{"compound": "SrAg2O2", "space_group": "P-3m1", "system": "at the lattice parameters of Na2SrO2", "method": "DFT (LDA)", "density of states within about 0.2 eV of the Fermi level [states/eV per atom]": 0.338}
{"compound": "rock-salt cadmium telluride", "space_group": "Fm-3m", "system": "under biaxial strain of +1.5% in the (111) plane, other dimensions fixed", "method": "vdW-DF3-opt2", "density of states within about 0.2 eV of the Fermi level [states/eV per atom]": 0.503, "mean Fermi velocity [10⁵ m/s]": 5.385, "energy relative to the unstrained cell [meV/atom]": 3.521, "mean in-plane stress, positive in tension [GPa]": 1.576}
{"compound": "SnTaHfTe6", "space_group": "P3m1", "system": "+1.5% axial strain in the [1-100] direction", "method": "rev-vdW-DF2", "density of states within about 0.2 eV of the Fermi level [states/eV per atom]": 0.594, "energy relative to the unstrained cell [meV/atom]": 0.986, "uniaxial stress, positive in tension [GPa]": 0.809}
{"compound": "Al2PtCo2IrMn2", "space_group": "P-4m2", "method": "AM05", "density of states within about 0.2 eV of the Fermi level [states/eV per atom]": 0.345, "spin polarisation near the Fermi level [%]": 90.86, "largest spin moment on one atom [μB]": 3.157}
{"compound": "CrMo2NbN2", "space_group": "P4mm", "method": "PBEsol+SOC", "density of states within about 0.2 eV of the Fermi level [states/eV per atom]": 0.415, "largest spin moment on one atom [μB]": 1.983, "largest orbital moment on one atom, in size [μB]": 0.042}
{"compound": "MoTaAsP", "space_group": "Imm2", "system": "under uniaxial strain of +1.5% in the [100] direction, other dimensions fixed", "method": "DFT-r2SCAN", "density of states within about 0.2 eV of the Fermi level [states/eV per atom]": 0.362, "mean Fermi velocity [10⁵ m/s]": 5.007, "energy relative to the unstrained cell [meV/atom]": 3.923, "uniaxial stress, positive in tension [GPa]": 5.312}
{"compound": "Li2AgSc", "space_group": "Fm-3m", "system": "at the lattice parameters of ScAgZn2", "method": "DFT-HSE06", "density of states within about 0.2 eV of the Fermi level [states/eV per atom]": 0.952}
{"compound": "Sn3Pd7", "space_group": "C2/m", "system": "+1% (001) biaxial strain", "method": "r2SCAN+SOC", "density of states within about 0.2 eV of the Fermi level [states/eV per atom]": 0.400}
{"compound": "Zr2FeSi2", "space_group": "C2/m", "method": "DFT-r2SCAN", "density of states within about 0.2 eV of the Fermi level [states/eV per atom]": 0.484, "shear modulus (Hill average) [GPa]": 108.4, "Young's modulus (Hill average) [GPa]": 267.0, "Poisson's ratio (Hill average)": 0.232, "longitudinal speed of sound in a polycrystal [km/s]": 7.125, "transverse speed of sound in a polycrystal [km/s]": 4.210}
{"compound": "In3MgBa", "space_group": "I-4m2", "method": "r2SCAN+D4", "density of states within about 0.2 eV of the Fermi level [states/eV per atom]": 0.309}
{"compound": "In2Co2Rh4BC", "space_group": "I4/mmm", "method": "WC", "density of states within about 0.2 eV of the Fermi level [states/eV per atom]": 0.569, "spin polarisation near the Fermi level [%]": -48.28, "largest spin moment on one atom [μB]": 0.466}
{"compound": "Ni3Rh2", "space_group": "Immm", "system": "-0.75% (001) biaxial strain", "method": "DFT-PBEsol", "density of states within about 0.2 eV of the Fermi level [states/eV per atom]": 1.910, "spin polarisation near the Fermi level [%]": -1.22, "energy relative to the unstrained cell [meV/atom]": 1.821, "mean in-plane stress, positive in tension [GPa]": -3.069}
{"compound": "CoRu4WMo2", "space_group": "C2/m", "system": "at the lattice parameters of Nb2WRu4Co", "method": "DFT-r2SCAN", "density of states within about 0.2 eV of the Fermi level [states/eV per atom]": 0.812, "spin polarisation near the Fermi level [%]": -7.65, "largest spin moment on one atom [μB]": 1.278}
{"compound": "Mo4Ti3", "space_group": "I4/mmm", "system": "-1.6% (001) biaxial strain", "method": "DFT-HSE06", "density of states within about 0.2 eV of the Fermi level [states/eV per atom]": 0.753, "energy relative to the unstrained cell [meV/atom]": 9.169, "mean in-plane stress, positive in tension [GPa]": -6.253}
{"compound": "Sn2NiCu3Ag2", "space_group": "Pm", "method": "r2SCAN-L", "density of states within about 0.2 eV of the Fermi level [states/eV per atom]": 0.349}
{"compound": "Ni2MoMnTi4", "space_group": "P4/mmm", "method": "DFT-r2SCAN", "density of states within about 0.2 eV of the Fermi level [states/eV per atom]": 0.673, "shear modulus (Hill average) [GPa]": 59.37, "Young's modulus (Hill average) [GPa]": 160.1, "elastic constant C11 [GPa]": 262.3, "elastic constant C12 [GPa]": 172.3, "elastic constant C13 [GPa]": 102.9}
{"compound": "MnTeS2", "space_group": "R-3m", "system": "-1% (0001) biaxial strain", "method": "DFT-r2SCAN", "density of states within about 0.2 eV of the Fermi level [states/eV per atom]": 0.533, "mean Fermi velocity [10⁵ m/s]": 5.070, "spin polarisation near the Fermi level [%]": 51.69, "largest spin moment on one atom [μB]": 3.993}
{"compound": "InZn4Y", "space_group": "Cmmm", "method": "DFT (LDA)", "density of states within about 0.2 eV of the Fermi level [states/eV per atom]": 0.312}
{"compound": "Sn2TiSc3N2", "space_group": "P3m1", "system": "-1.6% (0001) biaxial strain", "method": "DFT-HSE06", "density of states within about 0.2 eV of the Fermi level [states/eV per atom]": 0.292, "energy relative to the unstrained cell [meV/atom]": 7.901, "mean in-plane stress, positive in tension [GPa]": -5.078}
{"compound": "Au5La", "space_group": "P6/mmm", "method": "DFT-r2SCAN", "density of states within about 0.2 eV of the Fermi level [states/eV per atom]": 0.458, "shear modulus (Hill average) [GPa]": 27.84, "Young's modulus (Hill average) [GPa]": 77.55, "elastic constant C11 [GPa]": 168.7, "elastic constant C12 [GPa]": 100.5, "elastic constant C13 [GPa]": 93.08}
{"compound": "PbFe", "space_group": "P6/mmm", "system": "120° spin structure", "method": "AM05", "density of states within about 0.2 eV of the Fermi level [states/eV per atom]": 1.272, "largest spin moment on one atom [μB]": 1.901, "energy relative to the parallel start [meV per Fe atom]": 176.1}
{"compound": "PtCePO", "space_group": "P4/nmm", "system": "under an applied pressure of 16 GPa", "method": "DFT-HSE06", "density of states within about 0.2 eV of the Fermi level [states/eV per atom]": 0.557}
{"compound": "Pt5NiSnSi2", "space_group": "I-4m2", "system": "on the lattice of Pt5NiGeSi2", "method": "DFT-r2SCAN", "density of states within about 0.2 eV of the Fermi level [states/eV per atom]": 0.308}
{"compound": "Co3Fe3Mn", "space_group": "Fmm2", "method": "DFT-PBEsol", "density of states within about 0.2 eV of the Fermi level [states/eV per atom]": 1.190, "spin polarisation near the Fermi level [%]": -19.39, "shear modulus (Hill average) [GPa]": 93.68, "Young's modulus (Hill average) [GPa]": 245.4, "largest spin moment on one atom [μB]": 2.584, "Poisson's ratio (Hill average)": 0.310}